ZrGeTe4 (110) in Cmc21, No. 36, 11.6 Å slab / DFT-r2SCAN / surface energy σ: 0.58 J/m2
wurtzite CdS in P63mc, (11-20) surface, 6.3 Å film / PET-OMat-S+D3(BJ) (machine-learned potential) / surface energy σ: 0.54 J/m2
PtCu3 (110) in Pmmm, No. 47, 4.3 Å slab / SevenNet-l3i5 (machine-learned potential) / surface energy σ: 1.45 J/m2
HfNi2Sb (10-10) in P63/mmc, No. 194, 7.3 Å slab / PET-OMat-S (machine-learned potential) / surface energy σ: 1.85 J/m2
Pd (111), 11.2 Å slab / optB86b-vdW (remark: doubtful: it includes the strain energy of another functional's geometry) / surface energy σ: 1.75 J/m2 [experiment: Pd (fcc, Fm-3m): mean surface energy 2.1 J/m²]
YScInN3 in I4mm, (110) surface, 4.7 Å film / DFT-PBEsol / surface energy σ: 0.99 J/m2
C54-TiSi2 (100), 3.6 Å slab / DFT-r2SCAN (remark: doubtful: it includes the strain energy of another functional's geometry) / surface energy σ: 1.97 J/m2
In2Bi (11-20) in P-6m2, No. 187, 5.4 Å slab / DFT-PBE / surface energy σ: 0.27 J/m2
HgTe in P3221, (10-10) surface, 9.1 Å film / DFT-PBEsol / surface energy σ: 0.44 J/m2
ordered Hf0.5Ti0.5GaAs (100) in C2, No. 5, 4.4 Å slab / DFT-PBEsol / surface energy σ: 0.99 J/m2
NiSi2 (111) in Fm-3m, No. 225, 15.7 Å slab / WC (remark: doubtful: it includes the strain energy of another functional's geometry) / surface energy σ: 1.19 J/m2
ordered AlP0.2As0.8 (11-20) in R3m, No. 160, 6.0 Å slab / DFT-PBE / surface energy σ: 0.78 J/m2
9R-ZnS in R3m, (11-20) surface, 5.6 Å film / PET-OMat-S (machine-learned potential) / surface energy σ: 0.41 J/m2
CsCNS (100) in Pnma, No. 62, 8.2 Å slab / PET-OMAD-S+D3(BJ) (machine-learned potential) / surface energy σ: 0.23 J/m2
cristobalite SiO2 (100) in P41212, No. 92, 5.0 Å slab / DFT-PBEsol / surface energy σ: 0.66 J/m2 [experiment: SiO2 (amorphous): mean surface energy 0.26 J/m² (siloxane (Si-O-Si) surface)]
B1 HfN (001), 4.5 Å slab / DFT-PBE (remark: doubtful: it includes the strain energy of another functional's geometry) / surface energy σ: 1.37 J/m2
NbCoPb (110) in F-43m, No. 216, 10.6 Å slab / r2SCAN+rVV10 (remark: doubtful: it includes the strain energy of another functional's geometry) / surface energy σ: 2.21 J/m2
GdN in Fm-3m, (001) surface, 4.9 Å film / DFT (LDA) / surface energy σ: 1.03 J/m2
Zr5C2N3 (100) in C2/m, No. 12, 3.6 Å slab / DFT-r2SCAN (remark: doubtful: it includes the strain energy of another functional's geometry) / surface energy σ: 1.99 J/m2
cubic Ag2O (111) in Pn-3m, No. 224, 8.2 Å slab / PBE+D3(BJ) (remark: doubtful: it includes the strain energy of another functional's geometry) / surface energy σ: 0.75 J/m2
hexagonal ZnTe (11-20) in P63mc, No. 186, 6.4 Å slab / DFT (LDA) / surface energy σ: 0.40 J/m2 [experiment: ZnTe (F-43m): surface energy 0.56 J/m² ((110) face, fracture energy, fracture experiments)]
ordered HgSe0.5Te0.5 (11-20) in P3m1, No. 156, 4.6 Å slab / PET-MAD-S 1.6 (machine-learned potential) / surface energy σ: 0.14 J/m2
Ti3CN2 in Immm, (001) surface, 13.5 Å film / DFT-r2SCAN (remark: doubtful: it includes the strain energy of another functional's geometry) / surface energy σ: 2.85 J/m2
In2GaAlO6 in R-3, (11-20) surface, 10.5 Å film / DFT-PBEsol / surface energy σ: 1.03 J/m2
InGaZnO4 (11-20) in R3m, No. 160, 6.7 Å slab / DFT-PBE / surface energy σ: 0.93 J/m2
ZrTiGe2 in R-3m, (11-20) surface, 7.6 Å film / DFT-PBE / surface energy σ: 1.73 J/m2
BaBiO2Cl (100) in Cmcm, No. 63, 8.7 Å slab / DFT-PBE (remark: doubtful: it includes the strain energy of another functional's geometry) / surface energy σ: 0.89 J/m2
L12 Fe3Ni (111) in Pm-3m, No. 221, 6.0 Å slab / DFT-PBEsol / surface energy σ: 2.50 J/m2
Heusler LiAg2Sn (110) in Fm-3m, No. 225, 6.9 Å slab / DFT-PBE (remark: doubtful: it includes the strain energy of another functional's geometry) / surface energy σ: 0.63 J/m2
MnP-type NiSi in Pnma, (100) surface, 5.1 Å film / DFT-PBEsol / surface energy σ: 2.40 J/m2
fluorite CdF2 (111) in Fm-3m, No. 225, 19.0 Å slab / revPBE+D3(BJ) (remark: doubtful: it includes the strain energy of another functional's geometry) / surface energy σ: 0.52 J/m2
Ba2AgAuBi2 in P-6m2, (11-20) surface, 5.0 Å film / DFT-PBE / surface energy σ: 0.49 J/m2